Computed values

When In5Ga2As3Bi4 [No. 160] is calculated with r2SCAN (remark: doubtful; metallic, and in good metals electrons carry most of the heat; the lattice part leaves out scattering by electrons, so may be too high), the mean κ_lat (T = 300 K) is 2.105 W/m·K, the lattice thermal conductivity perpendicular to the c axis at room temperature is 2.394 W/m·K and the average lattice thermal conductivity of the isotopically pure crystal at room temperature is 2.108 W/m·K.
When BaCa2SrNb2O9 [No. 164] is calculated with PBEsol (remark: doubtful: the cell and its end members may not have kept one structure), the excess enthalpy over a mechanical mixture of P-3m1 Ba3SrNb2O9 and P-3m1 Ca3SrNb2O9 is -0.839 meV/atom.
We ran r2SCAN on MgHg3S4 [No. 115] (remark: without LO-TO splitting) and found that its highest Γ-point phonon frequency is 344 cm-1.
We ran MACE-MPA-0 (machine-learned potential) on In3GaAs3Sb [No. 25] and found that its cell volume per atom is 29.7 Å³/atom.
When TaMoW6 [No. 123] is calculated with MACE-MPA-0 (machine-learned potential), the lowest Γ-point phonon frequency excluding acoustic modes (imaginary reported as negative) is 125.8 cm-1.
When CaZnO2 [No. 62] is calculated with r2SCAN+D3(BJ), the cell volume per atom is 11.7 Å³/atom.
We ran PBEsol on CoPS [P213] and found that its formation energy per atom is -0.71 eV atom⁻¹.
We ran PBEsol on MgCd3S2Se2 [No. 6] and found that its Debye temperature from elastic constants is 211.8 K.
We ran PBEsol on Cd2HgSe3 [Cc] (+1.5% biaxial strain in the (001) plane, other dimensions held) and found that its strain energy Es is 4.467 meV/atom and its average in-plane stress (σxx + σyy)/2 (tensile > 0) is 1.644 GPa.
When AlAsSiS [P3m1] is calculated with PET-MAD-S 1.6+D3(BJ) (machine-learned potential), the bulk elastic modulus is 38 GPa.
When BaCaPdCd [R3m] is calculated with MACE-MPA-0 (machine-learned potential), the bulk elastic modulus is 22 GPa.
When CsRbBr2F2 [No. 107] is calculated with r2SCAN+D3(BJ), the total (electronic + ionic) dielectric constant is 8.2.